DFT results

## oxygen interstitial in low-density a-InGaZnO4 with a density of 5.24 g cm⁻³, at a site where it rests at charge 0 as a peroxide ion, with O bonded to Ga at 1.93 Å, In at 2.28 Å, and O bonded to Zn at 1.96 Å, In at 2.22 Å
HSE06 (relaxed in HSE06) results
remark: a learned potential made the glass; not checked against measurements, and a related check on crystals missed; one site in one model; a lower form of another sort isn't counted
effective electron correlation energy (U): -0.66 eV

## CHCHCHCHC adsorbed on W(110)
RPBE//rev-vdW-DF2 results
remark: the same calculation in rev-vdW-DF2 missed its lab check
formation energy ΔEf with respect to gaseous CH4 and H2: 4.67 eV

## PF3 adspecies on the Si termination of CoSi2(111)
r2SCAN+rVV10//rev-vdW-DF2 results
remark: the same calculation in rev-vdW-DF2 missed its lab check on binding energies
harmonic Gibbs free energy of adsorption at 10 Pa and 200 °C: -0.38 eV
harmonic Gibbs free energy of adsorption at 10 Pa and 300 °C: -0.12 eV
harmonic Gibbs free energy of adsorption at 10 Pa and 400 °C: 0.13 eV

## single Co adatom on 1 ML pseudomorphic Co/Cu(111)
PBEsol results
remark: the added element's arrangement is assumed
nearest Co neighbor distance in the transition-state geometry of the most favorable hop: 2.15 Å
height above the topmost atom of the clean surface at the saddle point of the lowest-barrier hop: 1.53 Å
Bader charge in the transition state (TS) of the easiest hop: 0.07 e
Hirshfeld spin moment (absolute value) of the diffusing adatom at the top of the lowest hopping barrier: 2.14 Bohr magnetons

## Th at the Σ9 (221)[1-10] symmetric tilt grain boundary in fcc Ir, one solute atom per 0.89 nm²
r²SCAN results
remark: only its sign was checked against measurements
Rice-Wang ΔW_sep per solute, no solute migration to a better surface site after cleavage (< 0 embrittling): -2.02 eV
solute-induced change in work of separation, without solute migration to a more stable surface site: -0.36 J m⁻²

## TiN (100), bare, reaction benzotriazole → C6H5N3* (with its ring open), 1.16 nm² cell
RPBE//r2SCAN+rVV10 results
remark: r2SCAN+rVV10 missed its lab check on barriers
transition-state energy relative to the adsorbed state: 0.29 eV
ETS relative to the separated reactants: 0.51 eV

## gas-phase ligand-exchange TS for HfF4 + Al(C2H5)3 → Hf(C2H5)F3 + Al(C2H5)2F, singlet path, step 2 of 2
ωB97X-D3(BJ) results
r(Hf–F) of the scissile bond: 2.27 Å
bond order (Mayer) of the Hf–F bond broken on going from reactants to products: 0.26
r(Al–C) of the scissile bond: 3.57 Å
bond order (Mayer) of the Al–C bond broken on going from reactants to products: 0.00
d(Hf–C) for the bond formed by the reaction: 2.24 Å
Mayer bond order (MBO) of the Hf–C bond created during the reaction: 0.96

## the reaction SiIN(C(CH3)(NCH3))(CH3)* → Me-amd* + SiI* on Si-terminated MnP-type RhSi(011) (axes b < a < c), Me-amd: N,N'-dimethylacetamidinate
harmonic transition-state theory on RPBE//rev-vdW-DF2 results
log10 of the forward rate constant in s⁻¹ at 200 °C: 6.4
log10 of the forward rate constant in s⁻¹ at 300 °C: 7.6
log10 of the forward rate constant in s⁻¹ at 400 °C: 8.4

## wurtzite Al0.75Sc0.25N with B on 8.33% of the cation sites, (0001) film at +2% biaxial strain, one quasi-random Al32Sc12B4N48 cell
r2SCAN+rVV10 results
average Z*_Born(N) for directions perpendicular to c: -2.68 e
average Born effective charge of N along the c axis: -2.91 e

## Si(100)-(2×1), with one H on each dimer atom, adsorbed product of the step Si-H* + AlMe2(OiPr) → Si-AlMe(OiPr)* + CH4, coverage 0.85 per nm²
r2SCAN on r2SCAN+rVV10 geometries results
remark: the product may have lower forms
adsorption-induced vacuum level shift ΔE_vac (relative to the surface without adsorbate): -0.05 eV

## wurtzite AlN [P63mc], N on Al's site, charge +3, spin 1/2, about Cs symmetry, nucleus: Al with 4 N at 1.87 to 1.91 Å, 1.91 Å from the atom with the most spin
r2SCAN on HSE06 geometries results
quadrupole coupling constant CQ(²⁷Al): 5.26 MHz
Voronoi spin population of the atom: 0.000 electrons

## β-Si3N4, Sb incorporated on the N sublattice (Sb_N), charge -1, spin 1/2, on the N site with 3 Si at a mean 1.74 Å, about Cs symmetry, nucleus: N with 3 Si at 1.68 to 1.83 Å, 1.83 Å from the atom with the most spin, mean of 2 alike
HSE06 results
remark: this charge is never the stable one
principal component of A(¹⁴N) with the smallest absolute value: 54.3 MHz
¹⁴N HFC principal value Aii (second largest in magnitude): 54.6 MHz
principal ¹⁴N hyperfine coupling constant of largest magnitude: 65.7 MHz
core polarisation term of the ¹⁴N isotropic HFCC: -2.57 MHz

## SiO2(101) (α-cristobalite, single SiOH: 4.9 nm⁻²), Cl atom (in Cl2Si; bonded to Si; one of 2 alike) of reacted SiCl2 (turned into Cl2HOSi (with OH from the slab, on Si)), coverage 0.61 per nm²
PBEsol ΔSCF on r2SCAN+rVV10 geometries results
remark: its lab check passed, but had no case like this; other products may be lower
EB(Cl 2p3/2) (adsorbate-free surface E_vac = 0, calibrated to one experimental line): 205.52 eV

## gaseous [VH4]2
ωB97M-V//PBE0-D3(BJ) results
remark: a species has a lower, rearranged form
EBS(MS = 0) − E(S = 1): 48.9 kJ/mol

## monoclinic ZrO2 [P21/c], F on O's site next to Ge on Zr's site, charge +1, on the O site with 3 Zr at 2.05 to 2.16 Å
r²SCAN results
remark: such values missed their lab check, which had only other elements
Zr 3d initial-state CLS (binding-energy scale, perfect-crystal reference) of one atom at a distance of 3.0 Å from the defect centre: 0.08 eV
Zr 3d initial-state CLS (binding-energy scale, perfect-crystal reference) of one atom at a distance of 3.2 Å from the defect centre: 0.39 eV

## orthorhombic TiSi2 [No. 63], 0.2 at.% excess Si
RPBE + dilute-defect thermodynamics results
remark: the same calculation in r2SCAN missed its lab check on diffusion in compounds
effective diffusion activation energy, Si vacancy mechanism, c direction, 300 °C, including vacancy formation and migration: 1.47 eV
effective activation energy of Si interstitial diffusion along the c axis at 300 °C (formation + migration): 4.58 eV

## one Ti atom on free-standing monolayer 1H-WS2 with a vacancy of one W and three of its S neighbours (cut from the upper face), where it lands from below
r2SCAN+rVV10 results
remark: this method missed its lab check
height relative to the layer mid-plane (negative below): -0.19 Å

## monoclinic HfO2 [P21/c], Au on Hf's site, charge 0, spin 1/2, about C1 symmetry, nucleus: O with 3 Hf at 2.07 to 2.15 Å, 2.7 Å from the atom with the most spin
r2SCAN on HSE06 geometries results
remark: this charge is never the stable one
¹⁷O quadrupole coupling constant: 1.04 MHz
Voronoi spin population of the atom: 0.024 electrons

## gas-phase dissociative electron attachment e⁻ + InH2(hmds) → InH(hmds)⁻ + H, hmds: bis(trimethylsilyl)amido
B2GP-PLYP-D3(BJ)//ωB97X-D3(BJ) results
remark: not checked against measurements
0 K thermochemical threshold energy: 0.88 eV

## scission of CNH2* into CNH* and H* on γ-TiAl(110) terminated by Al
harmonic transition-state theory on rev-vdW-DF2 results
remark: this method missed its lab check on barriers
log10 of the forward rate constant in s⁻¹ at 200 °C: 2.2
log10 of the forward rate constant in s⁻¹ at 300 °C: 4.1
log10 of the forward rate constant in s⁻¹ at 400 °C: 5.5
log₁₀(k_−1/s⁻¹), reverse step, per site with θ = 1 for each reacting adsorbate, T = 300 °C: -0.2

## Cl-terminated Si0.5Ge0.5(100)-(2×1) surface with one Cl per dimer atom, etch step (*Si)SiCl3 → *SiCl + SiCl2(g) (SiCl2 leaving; once the site has reacted with 2 Cl2), 1.22 nm² cell
r2SCAN+rVV10 results
remark: this method missed its lab check on desorption; includes the strain of a crowded layer; one random arrangement of the alloy
overall reaction energy to the desorbed products: 0.97 eV

## interstitial Cs in a-SiN:H with 20 at.% H, charge +1, mean over cells
r²SCAN results
remark: the glass is a bond-switching model
Bader charge of Cs at the transition state of migration: 0.76 e
M_tot (migration transition state): 0 Bohr magnetons
first-neighbor distance of Cs at the saddle point for migration: 2.44 Å
host strain energy at the saddle point of the hop: 2.59 eV

## In-Ga-Zn oxide (amorphous, 2:2:1 metal atomic ratio), Ga atom (bonded to 4 O at 1.82 to 1.91 Å) (the lower in coupling of 2 such), defect-free, quenched sample 6
r2SCAN with semicore states results
remark: such values missed their lab check; a learned potential made the glass
⁷¹Ga C_Q: 20.2 MHz

## RhCl2 on the (211) surface of rhodium precovered with 3.7 chlorine atoms per nm², 1.07 nm² cell
r2SCAN+rVV10//rev-vdW-DF2 results
remark: the same calculation in rev-vdW-DF2 missed its lab check on clean surfaces; the slab's lower magnetic state isn't used
formation energy relative to Rh(s), HCl(g) and H2(g): -2.23 eV
shift in adsorption energy vs. the clean surface (positive if weaker): 0.57 eV